When monoclinic ordered GeSn1.5Si0.5N4 in Pm, No. 6 (under biaxial strain of +1.5% in the (100) plane) is calculated with r2SCAN meta-GGA, the CBM effective mass is 0.20 m_e.
When tetragonal KCsHCl in P4mm, No. 99 is calculated with DFT-LDA, the CBM effective mass is 0.79 m_e.
When orthorhombic SnSiO3 in Amm2, No. 38 is calculated with mBJ, the CBM effective mass is 0.46 m_e.
We ran DFT-LDA on InGa3Se4 in P3m1 and found that its CBM effective mass is 0.07 m_e.
When orthorhombic TiSnSr2O6 in Pmm2, No. 25 is calculated with DFT (PBE), the CBM effective mass is 1.04 m_e.
When GaVC2 in P3m1 is calculated with DFT (PBE), the CBM effective mass is 9.26 m_e.
We ran MS2 on rhombohedral AlLaSc2O6 in R3, No. 146 (remark: doubtful) and found that its CBM effective mass is 4.65 m_e.
When MgZnSn2O6 in R3 (at 8 GPa) is calculated with PBE+U, the CBM effective mass is 0.26 m_e.
We ran rev-vdW-DF2 on Mo2SeTe3 in P3m1 (-0.75% biaxial strain in the (0001) plane) and found that its CBM effective mass is 0.48 m_e.
We ran GLLB-SC on trigonal ordered In0.5Ga0.5N in P3m1, No. 156 (uniaxial strain ε = -0.5% along [0001]) and found that its CBM effective mass is 0.10 m_e.
We ran DFT (PBEsol) on monoclinic Hf2TiSiO8 in Pm, No. 6 (remark: doubtful) and found that its CBM effective mass is 1.42 m_e.
We ran DFT (PBEsol) on cubic VCa3S4 in Pm-3m, No. 221 and found that its CBM effective mass is 1.07 m_e.
We ran DFT (PBE) on SrCaHf2O6 in I-42m (on the lattice of SrCaTi2O6) and found that its CBM effective mass is 0.89 m_e.
We ran DFT (PBE) on YSc2AlN4 in I4/mmm and found that its CBM effective mass is 0.26 m_e.
We ran DFT (PBEsol) on orthorhombic PbLi2O2 in P2_12_12_1, No. 19 and found that its CBM effective mass is 0.47 m_e.
We ran r2SCAN+rVV10 on SnSi7 in I-42m and found that its CBM effective mass is 0.26 m_e.
When tetragonal Ti2ZrBa3O9 in P4/mmm, No. 123 is calculated with DFT-LDA, the CBM effective mass is 0.60 m_e.
When NaCl-type CsF is calculated with DFT-LDA, the CBM effective mass is 0.39 m_e.
We ran AM05 on trigonal Sr3O2Se in P-3m1, No. 164 and found that its CBM effective mass is 0.45 m_e.
We ran DFT-LDA on trigonal GeC in P3m1, No. 156 (under biaxial strain of -4.5% in the (0001) plane) and found that its CBM effective mass is 0.63 m_e.
When tetragonal ordered In0.2Ga0.8As in I-4, No. 82 is calculated with r2SCAN meta-GGA, the CBM effective mass is 0.04 m_e.
When ilmenite-type MnGeO3 (under an applied pressure of 5 GPa) is calculated with LAK, the CBM effective mass is 0.34 m_e.
We ran DFT (PBEsol) on orthorhombic HgLi2GeO4 in C222_1, No. 20 and found that its CBM effective mass is 0.38 m_e.
We ran r2SCAN meta-GGA on B-Ta2O5 in C2/c (+2.4% biaxial strain in the (001) plane) (remark: doubtful) and found that its CBM effective mass is 1.77 m_e.